Computed values

Pt at the fcc Cu Σ5 (210)[001] symmetric tilt GB, one solute atom per 0.86 nm²
functional: r2SCAN
remark: only its sign was checked against measurements
Rice-Wang change in work of separation per solute atom, solute left in its as-cleaved position (negative if embrittling): 0.65 eV
work of separation with solute minus that without, per area (solute not moved to another surface site after cleavage): 0.12 J m⁻²

Li at the Σ9 (114)[1-10] symmetric tilt grain boundary in bcc Mo, one solute atom per 0.84 nm²
functional: PBEsol
remark: only its sign in r2SCAN was checked against measurements
Rice-Wang change in work of separation per solute atom, solute left in its as-cleaved position (negative if embrittling): -1.22 eV

Al_Mo substitution at the coincidence-site-lattice interface between tetragonal MoSi2(110) and bcc Ta(110), one solute atom per 1.06 nm², matched at 3:7 surface cells, rotated by 24.7°, Ta strained by 1.4% and -3.1%
functional: PBEsol
remark: the same calculation in r2SCAN missed its lab check; an idealized interface, with no sites tried inside the Ta; the conductor would break within itself first
effect of solute on work of separation, per solute atom, Rice-Wang (positive = cohesion-enhancing, negative = embrittling), Ta-side fracture surface carrying the solute: -0.30 eV

substitutional Mn on the Al site at the RuAl(110)/Ti(0001) coincidence interface, one solute atom per 1.26 nm², matched at 10:18 surface cells, rotated by 5.3°, Ti strained by -2.2% and -4.2%
functional: r2SCAN
remark: this method missed its lab check; an idealized interface, with no sites tried inside the Ti; a lower structure may exist; a lower, rearranged form isn't counted; the conductor would break within itself first
change in ideal work of separation per segregant atom, Rice-Wang thermodynamic model, segregant on the RuAl fracture surface (negative if embrittling): -0.09 eV
shift in the work of separation per unit interface area due to segregation, for cleavage leaving the solute on RuAl: -0.01 J m⁻²

Si substituting for Cu at the coincidence interface of Al-terminated θ-CuAl2(001) with Ti(0001), one solute atom per 1.08 nm², matched at 3:15 surface cells, rotated by 15°, Ti strained by 0.1% and -3.6%
functional: RPBE
remark: the same calculation in r2SCAN missed its lab check; an idealized interface, with no sites tried inside the Ti; the partner has distorted; the interface was relaxed in a higher electronic state; the conductor would break within itself first; the fracture surfaces are metastable
change in ideal work of separation per segregant atom, Rice-Wang thermodynamic model, segregant on the CuAl2 fracture surface (negative if embrittling): 1.08 eV

P at the Ru(0001)/N-terminated wurtzite AlN(000-1) coincidence interface, one solute atom per 0.76 nm², matched at 4:3 surface cells, rotated by 30°, AlN strained by 0.5% and 0.5%
functional: RPBE
remark: the same calculation in r2SCAN missed its lab check; an idealized interface, with no sites tried inside the AlN; includes a transfer of charge that parted faces wouldn't have
change in ideal work of separation per segregant atom, Rice-Wang thermodynamic model, segregant on the AlN fracture surface (negative if embrittling): -1.68 eV

C (interstitial) at the commensurate heterointerface of Al3Sc(111) with the N-terminated (000-1) surface of wurtzite AlN, one solute atom per 1.16 nm², matched at 4:13 surface cells, rotated by 13.9°, AlN strained by 3.2% and 3.2%
functional: RPBE
remark: the same calculation in r2SCAN missed its lab check; an idealized interface, with no sites tried inside the AlN; the conductor would break within itself first; the fracture surfaces are metastable; includes a transfer of charge that parted faces wouldn't have
change in ideal work of separation per segregant atom, Rice-Wang thermodynamic model, segregant on the AlN fracture surface (negative if embrittling): -1.31 eV

Mg substituting for Co at the coincidence interface of Si-terminated CoSi2(111) with Ta-terminated WC-type TaN(0001), one solute atom per 0.86 nm², matched at 7:12 surface cells, rotated by 10.9°, TaN strained by -2.2% and -2.2%
functional: r2SCAN
remark: this method missed its lab check; an idealized interface, with no sites tried inside the TaN; the conductor would break within itself first
change in ideal work of separation per segregant atom, Rice-Wang thermodynamic model, segregant on the TaN fracture surface (negative if embrittling): -1.25 eV
shift in the work of separation per unit interface area due to segregation, for cleavage leaving the solute on TaN: -0.23 J m⁻²

Y segregant at the Al-terminated Cu(111)/α-Al2O3(0001) coincidence interface, one solute atom per 0.72 nm², matched at 13:4 surface cells, rotated by 13.9°, Al2O3 strained by -4.2% and -4.2%
functional: PBEsol
remark: the same calculation in r2SCAN missed its lab check; an idealized interface, with no sites tried inside the Al2O3; the cell's two interfaces act on each other across the thin layer; a lower, rearranged form isn't counted; the fracture surfaces are metastable
effect of solute on work of separation, per solute atom, Rice-Wang (positive = cohesion-enhancing, negative = embrittling), Cu-side fracture surface carrying the solute: 1.22 eV

Cl on Co sites at the coincidence-matched Ti(0001)/B20 CoSi(001) interface, one solute atom per 1.15 nm², matched at 6:15 surface cells, rotated by 0°, Ti strained by 3.4% and -0.5%
functional: r2SCAN
remark: this method missed its lab check; an idealized interface, with no sites tried inside the Ti; the partner has distorted; r2SCAN probably overstates its magnetism; a lower, rearranged form isn't counted; the host has moments that may be an artifact; the interface was relaxed in a higher electronic state; the conductor would break within itself first
change in ideal work of separation per segregant atom, Rice-Wang thermodynamic model, segregant on the CoSi fracture surface (negative if embrittling): -1.85 eV
shift in the work of separation per unit interface area due to segregation, for cleavage leaving the solute on CoSi: -0.26 J m⁻²

Pd at the (11-22)[1-100] symmetric tilt grain boundary in hcp Ru, one solute atom per 0.95 nm²
functional: PBEsol
remark: only its sign in r2SCAN was checked against measurements
effect of solute on work of separation, per solute atom, Rice-Wang (positive = cohesion-enhancing, negative = embrittling), ground-state solute site on either fracture surface: -0.99 eV

As substituting for Si at the metastable form of the coincidence interface of Si-terminated NiSi2(111) with N-terminated TiN(111), one solute atom per 0.88 nm², matched at 7:12 surface cells, rotated by 10.9°, TiN strained by -2.8% and -2.8%
functional: PBEsol
remark: the same calculation in r2SCAN missed its lab check; an idealized interface, with no sites tried inside the TiN; the clean interface may be only metastable; the fracture surfaces are metastable; the conductor would break within itself first
change in ideal work of separation per segregant atom, Rice-Wang thermodynamic model, segregant on the NiSi2 fracture surface (negative if embrittling): -1.39 eV

Ti substituting for Ru at the coincidence interface of RuAl(110) with Ta-terminated WC-type TaN(0001), one solute atom per 1.51 nm², matched at 6:10 surface cells, rotated by 24.7°, TaN strained by 1.6% and -0.5%
functional: r2SCAN
remark: this method missed its lab check; an idealized interface, with no sites tried inside the TaN; its electronic state is unsure; the host has moments that may be an artifact; the conductor would break within itself first
change in ideal work of separation per segregant atom, Rice-Wang thermodynamic model, segregant on the RuAl fracture surface (negative if embrittling): -0.99 eV
shift in the work of separation per unit interface area due to segregation, for cleavage leaving the solute on RuAl: -0.11 J m⁻²

Hf at the Cu/TaN coincidence phase boundary, (111) plane of Cu against the N-terminated (0001) plane of WC-type TaN, one solute atom per 0.66 nm², matched at 4:3 surface cells, rotated by 30°, TaN strained by -0.6% and -0.6%
functional: RPBE
remark: the same calculation in r2SCAN missed its lab check; an idealized interface, with no sites tried inside the TaN; may depend strongly on the coverage; the two sides sheared, so it depends on the coverage; the fracture surfaces are metastable
change in ideal work of separation per segregant atom, Rice-Wang thermodynamic model, segregant on the TaN fracture surface (negative if embrittling): -0.12 eV

P substituting for Sc at the coincidence interface of Al3Sc(111) with Ta-terminated WC-type TaN(0001), one solute atom per 0.87 nm², matched at 1:4 surface cells, rotated by 0°, TaN strained by -1.6% and -1.6%
functional: r2SCAN
remark: this method missed its lab check; an idealized interface, with no sites tried inside the TaN; the host has moments that may be an artifact; the conductor would break within itself first
change in ideal work of separation per segregant atom, Rice-Wang thermodynamic model, segregant on the TaN fracture surface (negative if embrittling): -1.63 eV
shift in the work of separation per unit interface area due to segregation, for cleavage leaving the solute on TaN: -0.30 J m⁻²

Nb at the Rh/TaN coincidence phase boundary, (111) plane of Rh against the Ta-terminated (0001) plane of WC-type TaN, one solute atom per 1.00 nm², matched at 16:13 surface cells, rotated by 13.9°, TaN strained by 1.5% and 1.5%
functional: RPBE
remark: the same calculation in r2SCAN missed its lab check; an idealized interface, with no sites tried inside the TaN; the conductor would break within itself first
effect of solute on work of separation, per solute atom, Rice-Wang (positive = cohesion-enhancing, negative = embrittling), Rh-side fracture surface carrying the solute: -0.43 eV

Ti on Al sites at the coincidence-matched bcc Ta(110)/NiAl(110) interface, one solute atom per 0.70 nm², matched at 2:3 surface cells, rotated by 0°, Ta strained by 0.1% and 0.1%
functional: r2SCAN
remark: this method missed its lab check; an idealized interface, with no sites tried inside the Ta; the conductor would break within itself first
change in ideal work of separation per segregant atom, Rice-Wang thermodynamic model, segregant on the NiAl fracture surface (negative if embrittling): -0.09 eV
shift in the work of separation per unit interface area due to segregation, for cleavage leaving the solute on NiAl: -0.02 J m⁻²

Ga at the coincidence-type interphase boundary between (111)-oriented Cu and (0001)-oriented, Ta-terminated trigonal Ta2N, one solute atom per 0.72 nm², matched at 13:9 surface cells, rotated by 13.9°, Ta2N strained by -1.2% and -1.2%
functional: r2SCAN
remark: this method missed its lab check; an idealized interface, with no sites tried inside the Ta2N; the conductor would break within itself first
change in ideal work of separation per segregant atom, Rice-Wang thermodynamic model, segregant on the Ta2N fracture surface (negative if embrittling): -0.02 eV
shift in the work of separation per unit interface area due to segregation, for cleavage leaving the solute on Ta2N: 0.00 J m⁻²

O at the Σ5 (001) twist grain boundary in fcc Rh, one solute atom per 0.72 nm²
functional: RPBE
remark: only its sign in r2SCAN was checked against measurements
effect of solute on work of separation, per solute atom, Rice-Wang (positive = cohesion-enhancing, negative = embrittling), ground-state solute site on either fracture surface: -1.88 eV

F at the Au Σ11 (113) symmetric tilt GB with [1-10] tilt axis (fcc), one solute atom per 0.71 nm²
functional: r2SCAN
remark: only its sign was checked against measurements
effect of solute on work of separation, per solute atom, Rice-Wang (positive = cohesion-enhancing, negative = embrittling), ground-state solute site on either fracture surface: -1.07 eV
solute-induced change in work of separation, with the solute at its most stable site on either fracture surface: -0.24 J m⁻²

cobalt substituted for titanium at the (131) twin boundary in C54-structured TiSi2, one solute atom per 0.73 nm², with a the shortest axis and c the longest
functional: RPBE
remark: not checked against measurements
effect of solute on work of separation, per solute atom, Rice-Wang (positive = cohesion-enhancing, negative = embrittling), ground-state solute site on either fracture surface: -0.89 eV

Σ5 (310)[001] symmetric tilt coincidence-site-lattice boundary in CsCl-type RhAl with Ge occupying the Rh site, one solute atom per 0.84 nm²
functional: RPBE
remark: not checked against measurements
effect of solute on work of separation, per solute atom, Rice-Wang (positive = cohesion-enhancing, negative = embrittling), ground-state solute site on either fracture surface: -2.00 eV

Mn substituting for Si at the coincidence interface of C54 TiSi2(001) with Ta-terminated WC-type TaN(0001), one solute atom per 1.38 nm², matched at 7:19 surface cells, rotated by 4.2°, TaN strained by -1.2% and -1.8%, with a the shortest axis and c the longest
functional: r2SCAN
remark: this method missed its lab check; an idealized interface, with no sites tried inside the TaN; may depend strongly on the coverage; the host has moments that may be an artifact; the conductor would break within itself first
change in ideal work of separation per segregant atom, Rice-Wang thermodynamic model, segregant on the TiSi2 fracture surface (negative if embrittling): -0.19 eV
shift in the work of separation per unit interface area due to segregation, for cleavage leaving the solute on TiSi2: -0.02 J m⁻²

Pt at the Ir Σ11 (113) symmetric tilt GB with [1-10] tilt axis (fcc), one solute atom per 0.86 nm²
functional: r2SCAN
remark: only its sign was checked against measurements
effect of solute on work of separation, per solute atom, Rice-Wang (positive = cohesion-enhancing, negative = embrittling), ground-state solute site on either fracture surface: -0.59 eV
solute-induced change in work of separation, with the solute at its most stable site on either fracture surface: -0.11 J m⁻²

Ti substituting for Al at the coincidence interface of RuAl(110) with Ti-terminated TiN(111), one solute atom per 1.64 nm², matched at 13:21 surface cells, rotated by 11.3°, TiN strained by 1.7% and -1.2%
functional: r2SCAN
remark: this method missed its lab check; an idealized interface, with no sites tried inside the TiN; the conductor would break within itself first
change in ideal work of separation per segregant atom, Rice-Wang thermodynamic model, segregant on the RuAl fracture surface (negative if embrittling): -0.11 eV
shift in the work of separation per unit interface area due to segregation, for cleavage leaving the solute on RuAl: -0.01 J m⁻²

Ti substituting for Si at the Σ11 (113)[1-10] symmetric tilt grain boundary in fluorite NiSi2, one solute atom per 0.72 nm²
functional: PBEsol
remark: not checked against measurements; the cut leaves faces that lie above the crystal's plain ones
effect of solute on work of separation, per solute atom, Rice-Wang (positive = cohesion-enhancing, negative = embrittling), ground-state solute site on either fracture surface: 1.02 eV

Ge at the coincidence interface between Cu(111) and bilayer graphene, one solute atom per 0.66 nm², matched at 12:13 surface cells, rotated by 16.1°, graphene strained by -1.5% and -1.5%
functional: rev-vdW-DF2
remark: the same calculation in r2SCAN missed its lab check; an idealized interface, with no sites tried inside the graphene
effect of solute on work of separation, per solute atom, Rice-Wang (positive = cohesion-enhancing, negative = embrittling), Cu-side fracture surface carrying the solute: -0.06 eV

Ga at the coincidence interface of Mo(110) with N-terminated TiN(111), one solute atom per 0.98 nm², matched at 14:13 surface cells, rotated by 0.8°, TiN strained by 0.2% and -2.7%
functional: r2SCAN
remark: this method missed its lab check; an idealized interface, with no sites tried inside the TiN; the fracture surfaces are metastable
change in ideal work of separation per segregant atom, Rice-Wang thermodynamic model, segregant on the TiN fracture surface (negative if embrittling): -0.82 eV
shift in the work of separation per unit interface area due to segregation, for cleavage leaving the solute on TiN: -0.13 J m⁻²

Ti substituting for Si at the coincidence interface of tetragonal WSi2(110) with N-terminated TiN(111), one solute atom per 0.71 nm², matched at 4:9 surface cells, rotated by 0.2°, TiN strained by 1.2% and 0.4%
functional: RPBE
remark: the same calculation in r2SCAN missed its lab check; an idealized interface, with no sites tried inside the TiN; the fracture surfaces are metastable
change in ideal work of separation per segregant atom, Rice-Wang thermodynamic model, segregant on the WSi2 fracture surface (negative if embrittling): 0.08 eV

tetragonal MoSi2(110) ∥ TiN(001) coincidence interface with P on an Mo site, one solute atom per 1.06 nm², matched at 6:12 surface cells, rotated by 1.7°, TiN strained by 2.7% and -3.8%
functional: RPBE
remark: the same calculation in r2SCAN missed its lab check; an idealized interface, with no sites tried inside the TiN
change in ideal work of separation per segregant atom, Rice-Wang thermodynamic model, segregant on the TiN fracture surface (negative if embrittling): -0.17 eV

Ta substituting for Ru at the Σ3 (111)[1-10] symmetric tilt grain boundary in RuAl with the CsCl structure, one solute atom per 0.62 nm²
functional: RPBE
remark: not checked against measurements; the fracture surfaces are metastable
Rice-Wang change in work of separation per solute atom, solute left in its as-cleaved position (negative if embrittling): -0.47 eV

P at the Ir(111)/N-terminated wurtzite AlN(000-1) coincidence interface, one solute atom per 0.77 nm², matched at 4:3 surface cells, rotated by 30°, AlN strained by 1% and 1%
functional: RPBE
remark: the same calculation in r2SCAN missed its lab check; an idealized interface, with no sites tried inside the AlN; the fracture surfaces are metastable; includes a transfer of charge that parted faces wouldn't have
change in ideal work of separation per segregant atom, Rice-Wang thermodynamic model, segregant on the AlN fracture surface (negative if embrittling): -1.77 eV